Simulation summary

r2SCAN gives a neutral sulfur vacancy (V(S)) (site 4 of 7) in a sheet of Hf4S7Se (pure-element reservoirs, 36-atom supercell) (remark: doubtful: it includes the strain energy of another functional's geometry) a defect formation energy of 4.06 eV.

LDA predicts that a neutral selenium-on-aluminum antisite (Se(Al)) in silver aluminum selenide (space group R-3m) (pure-element reservoirs, 28-atom supercell) (remark: doubtful: it includes the strain energy of another functional's geometry) has a defect formation energy of 3.11 eV.

r2SCAN gives a neutral hafnium-on-antimony antisite (Hf(Sb)) (next to 3 Hf and 3 Zr) in HfZr3Sb2As2 (space group P3m1) (pure-element reservoirs, 32-atom supercell) a defect formation energy of 5.05 eV.

PBEsol predicts that a neutral N interstitial in TaNb6MoC4 (space group P3m1) (48-atom cell, from the pure elements) has a defect formation energy of -2.70 eV.

vdW-DF-cx gives a neutral titanium-on-tungsten antisite (Ti(W)) in HfTiWGe6 (space group P2) (pure-element reservoirs, 36-atom supercell) (remark: doubtful: it includes the strain energy of another functional's geometry) a defect formation energy of -1.58 eV.

HSE06 gives a neutral O vacancy (2-fold site) in Rb3NaRu2O8 (space group P-3m1) (42-atom cell, from the pure elements) (remark: doubtful: it includes the strain energy of another functional's geometry) a defect formation energy of 1.66 eV.

PET-OMat-S (machine-learned potential) gives a neutral gold-on-arsenic antisite (Au(As)) in SrAu4As2 (space group P4_2/mnm) (pure-element reservoirs, 28-atom supercell) a defect formation energy of -0.06 eV.

PBEsol predicts that a neutral silicon-on-scandium antisite (Si(Sc)) in Sc3Si5 (space group P31m) (Sc-rich case, periodic cell with 24 atoms) has a defect formation energy of 4.69 eV.

MS-PBEl gives a neutral tin vacancy (V(Sn)) in SnSb11 (space group P3m1) (Sb-rich case, periodic cell with 48 atoms) (remark: doubtful: it includes the strain energy of another functional's geometry) a defect formation energy of 1.67 eV.

PBEsol predicts that a neutral palladium vacancy (V(Pd)) in Ta3Pd2 (space group I4/mmm) (Pd-rich case, periodic cell with 25 atoms) has a defect formation energy of 2.35 eV.

MS-PBEl predicts that a neutral Ga-on-In antisite in In2GaBSb4 (space group Pmm2) (32-atom cell, from the pure elements) (remark: doubtful: it includes the strain energy of another functional's geometry) has a defect formation energy of -0.20 eV.

optPBE-vdW gives a neutral Hf vacancy in a sheet of HfVS2Se2 (36-atom cell, from the pure elements) (remark: doubtful: it includes the strain energy of another functional's geometry) a defect formation energy of 5.29 eV.

r2SCAN gives a neutral oxygen vacancy (V(O)) (site 4 of 8) in quadruple perovskite BiMn7O12 (space group Cm) (pure-element reservoirs, 40-atom supercell) a defect formation energy of 4.05 eV.

r2SCAN predicts that a neutral copper vacancy (V(Cu)) in Y3Cu2Ga9 (space group C2/m) (pure-element reservoirs, 28-atom supercell) has a defect formation energy of 0.57 eV.

HSE06+D3(BJ) gives a neutral tellurium-on-platinum antisite (Te(Pt)) (next to 3 S and 3 Se) in Pt3S2Se2Te2 (space group P3m1) (pure-element reservoirs, 36-atom supercell) (remark: doubtful: it includes the strain energy of another functional's geometry) a defect formation energy of 1.50 eV.

r2SCAN gives a neutral gallium vacancy (V(Ga)) (site 1 of 2) in NaAgGa2S4 (space group I-4) (pure-element reservoirs, 32-atom supercell) a defect formation energy of 5.76 eV.

PET-OMat-S (machine-learned potential) predicts that neutral interstitial selenium (Se(i)) in PtNi5Se8 (space group I-4m2) (pure-element reservoirs, 28-atom supercell) has a defect formation energy of 2.11 eV.

r²SCAN+SOC predicts that a neutral calcium-on-copper antisite (Ca(Cu)) in Ca4IrCu (space group C2/c) (pure-element reservoirs, 24-atom supercell) has a defect formation energy of 1.71 eV.

PBEsol predicts that a neutral nitrogen vacancy (V(N)) in Sc7Ga3N2 (space group Cmmm) (pure-element reservoirs, 24-atom supercell) has a defect formation energy of 4.92 eV.

r2SCAN gives neutral copper at an interstitial site (Cu(i)) in Eu2O2S (space group P-3m1) (pure-element reservoirs, 30-atom supercell) a defect formation energy of -0.01 eV.

rVV10 predicts that a neutral Br vacancy (site 8 of 8) in Ca2HfThBr12 (space group Pmm2) (32-atom cell, from the pure elements) has a defect formation energy of 3.06 eV.

PBEsol gives a neutral aluminum vacancy (V(Al)) (site 2 of 4) in GaAl7As8 (space group Amm2) (pure-element reservoirs, 64-atom supercell) (remark: doubtful) a defect formation energy of 4.15 eV.

MACE-MPA-0 (machine-learned potential) predicts that a neutral palladium-on-platinum antisite (Pd(Pt)) in BaPt4Pd8 (space group C2/m) (pure-element reservoirs, 26-atom supercell) has a defect formation energy of 0.24 eV.

MACE-MPA-0 (machine-learned potential) predicts that a neutral S vacancy in PdS (space group P-3m1) (under +2% of biaxial strain in the (0001) plane, 36-atom cell, Pd-rich) has a defect formation energy of -0.90 eV.